| Compound | Case | Method | Remark | N–Al bond length, the shortest bond of the N atom [Å] |
|---|---|---|---|---|
| interstitial N in an Mo(110)-electroded amorphous Al2O3 stack with an areal O excess of 6.2 nm⁻² | 6.8 Å from the electrode's outer plane at interface 1, in the amorphous Al2O3, 8.9×10¹³ per cm² | r²SCAN | one site in one model | 1.790 |